Simulation summary

Task: estimate the r²SCAN+rVV10 result for a free-standing (-111) slab of monoclinic (P21/c) HfO2 with 2 cation layers (4 H2O adsorbed on each surface per 44 Å² cell) (remark: not checked against measurements).
Answer: average nearest-neighbour bond length in cation plane 1 counted inwards from the surface (mean of upper and lower faces) 2.132 Å

Task: estimate the r²SCAN result for an In atom (bonded to 6 O; 3.12 Å from the defect) at interstitial H (charge -1; as H on metal; nearest metals Zn at 1.7 Å, Zn at 1.8 Å, In at 2.8 Å, Zn at 2.9 Å and Zn at 3.1 Å) in amorphous indium-zinc oxide (1:1 In:Zn) (remark: not checked against measurements; a learned potential made the glass; usually not the lowest form at this charge; without the cell's charged background, about 0.2 eV higher per unit of positive charge; with the core hole its sign may differ).
Answer: In 1s binding energy shift in the initial-state approximation, relative to the In mean in the pristine film -0.26 eV and initial-state In 1s core-level binding energy shift relative to the same atom in the defect-free structure 0.00 eV

Q: What does HSE06 on r²SCAN geometries give for a Ga atom (bonded to 4 O; 3.87 Å from the defect) at an O vacancy (charge 0; the missing O was bonded to 1 In, 1 Ga and 1 Zn; nearest metals Ga at 1.5 Å, Zn at 1.6 Å, In at 2.2 Å, Zn at 3.3 Å and Zn at 3.4 Å) in amorphous In-Ga-Zn oxide (In:Ga:Zn = 2:1:2) (remark: such values missed their lab check; a learned potential made the glass)?
A: The quadrupole interaction constant C_Q of the ⁷¹Ga nucleus is -20.3 MHz.

Q: What does r²SCAN give for a vacancy on the Al sublattice in α-Al2O3 (M_tot = 1 μ_B at q = -2, M_tot = 0 μ_B at q = -3) (remark: less sure for a partly filled level)?
A: The generalized coordinate change ΔQ, charge states -2/-3 is 0.60 amu^½ Å and the ΔR_max between charge states -2 and -3 is 0.05 Å.

Q: What does r²SCAN+rVV10//rev-vdW-DF2 give for CHOH adspecies on the Si termination of Mo3Si(110) (remark: the same calculation in rev-vdW-DF2 missed its lab check)?
A: The energy of formation from CH4(g), H2O(g) and H2(g) is 1.62 eV.

Q: What does r²SCAN give for an In atom (bonded to 6 O; 3.01 Å from the defect) at interstitial H (charge -1; as H on metal; nearest metals In at 1.8 Å, In at 2.0 Å, In at 2.2 Å, In at 3.0 Å and In at 3.4 Å) in In2O3 in the amorphous phase (remark: such values missed their lab check, which had only other elements; a learned potential made the glass; usually not the lowest form at this charge; includes a lasting rearrangement of the glass; the sign means little, as η is near 1)?
A: The C_Q(¹¹⁵In) is 148 MHz and the electric field gradient asymmetry parameter is 0.92.

Q: What does r²SCAN give for Ru incorporated on the Zr sublattice in baddeleyite (ZrO2) (M_tot = 2 μ_B at q = +2, M_tot = 3 μ_B at q = +1) (remark: the spin is unsure; a lower electronic state was found; such values missed their lab check)?
A: The ħω_eff, charge state q = +2, along the +2/+1 configuration coordinate is 31 meV, the reorganisation energy λ for q = +1, starting at the q = +2 equilibrium geometry is 1.30 eV, the S (q = +1, from the q = +2 geometry) is 45, the ħω_eff, charge state q = +1, along the +2/+1 configuration coordinate is 24 meV and the 0 K emission peak width (FWHM) for capture of a CBM electron by the +2 charge state is 0.53 eV.

Q: What does PBE0-D3(BJ) give for gaseous WO2(OEt)2?
A: The magnitude of the dipole moment is 3.10 D, the HOMO energy, E_HOMO is -8.43 eV, the calculated ΔE_HOMO-LUMO is 7.31 eV, the zero-point vibrational correction is 386.9 kJ/mol, the standard absolute molar entropy, 298 K is 480 J/(mol K) and the harmonic wavenumber of the most intense infrared absorption is 1133 cm-1.

Q: What does r²SCAN give for an O atom (bonded to 3 In and 1 Zn; 2.46 Å from the defect) at interstitial H (charge +1; as a hydroxyl; nearest metals Ga at 2.4 Å, In at 2.6 Å, In at 2.6 Å, In at 2.9 Å and Ga at 3.2 Å) in amorphous 4:1:1 indium-gallium-zinc oxide (remark: not checked against measurements; a learned potential made the glass; without the cell's charged background, about 0.2 eV higher per unit of positive charge; with the core hole its sign may differ)?
A: The O 1s binding energy shift in the initial-state approximation, relative to the O mean in the pristine film is -0.46 eV and the initial-state O 1s core-level binding energy shift relative to the same atom in the defect-free structure is -0.06 eV.

Task: estimate the HSE06 on r²SCAN geometries result for a Zn atom (with a share of the trapped electrons; neighbours O at 2.02, 2.05 and 2.09 Å; nearest metal Ga at 2.38 Å; 1.51 Å from the defect) at an O vacancy (charge 0; the missing O was bonded to 1 In, 1 Ga and 2 Zn; nearest metals Zn at 1.5 Å, Ga at 2.0 Å, Zn at 2.3 Å, In at 2.9 Å and Ga at 3.3 Å) in InGaZnO4 in the amorphous phase (remark: such values missed their lab check; a learned potential made the glass; the sign means little, as η is near 1).
Answer: ⁶⁷Zn quadrupole coupling constant (C_Q) 20.8 MHz and electric field gradient asymmetry parameter 0.91

Task: estimate the RPBE ΔSCF on r²SCAN+rVV10 geometries result for an I atom (bonded to Hf) of intact adsorbed HfI4 on (2×2)-O/Ru(0001) (0.25 ML, hcp hollow) (θ = 0.99 nm⁻²) (remark: not checked against measurements; partly dissociated, with a bond stretched by over 18%; a bond of the surface opens).
Answer: I 3d5/2 CLS vs. Hf-bonded I in gas-phase HfI4 (WF of the adsorbate-free surface added) -1.94 eV

Q: What does transition-state theory on ωB97M-V//r²SCAN+rVV10 give for the reaction OH* + BuNH2 → C4H10N* + H2O (BuNH2 = butylamine) on methylated amorphous SiO2 (a model of SiOCH), with 2.8 Si-CH3 and 1.4 OH per nm² (1.45 nm² cell, gas at 10 Pa) (remark: not checked against measurements; one patch of a glass that a learned potential made; the slab may have a lower form)?
A: The Arrhenius activation energy for desorption of the gaseous product at 250 °C is 0.28 eV and the common logarithm of k_des in s⁻¹ for the volatile product at 250 °C is 12.3.

Q: What does ωB97M-V//ωB97X-D3(BJ) give for the gas-phase ion-pair formation e⁻ + ZnCl2(OH2) → ZnCl(OH2)⁺ + Cl⁻ + e⁻ (remark: not checked against measurements)?
A: The thermochemical threshold E_th(0 K) is 7.71 eV.

Task: estimate the harmonic transition-state theory on rev-vdW-DF2 result for the elementary step C2H6* → 2CH3* on the Mo(321) surface (remark: this method missed its lab check on barriers).
Answer: log10 of the forward rate constant in s⁻¹ at 200 °C -2.4, log10 of the forward rate constant in s⁻¹ at 300 °C 0.2, log10 of the forward rate constant in s⁻¹ at 400 °C 2.0, log10 of the reverse reaction rate per site in s⁻¹ at unit coverages and 300 °C -9.9 and log10 of the reaction probability per incident gas molecule at 300 °C -11.4

Task: estimate the r²SCAN+rVV10 result for NEt3 adsorbed on TiN(111), with a full layer of O in the places of the next N, and H on one O in three (non-dissociative adsorption, θ = 1.08 nm⁻²) (remark: an idealized termination; at best metastable, as a reacted form is lower in r2SCAN+rVV10).
Answer: Bader charge on the adsorbate (net, positive for electron loss) 0.03 e and Φ(with adsorbate) − Φ(without adsorbate) 0.13 eV

Task: estimate the LAK result for KBi2 (No. 227) (DFT-r2SCAN optimised crystal structure) (remark: without dispersion, so weakly bound layers or chains may lie too far apart).
Answer: ρλ at constant λ 14.2 ×10⁻¹⁶ Ω m²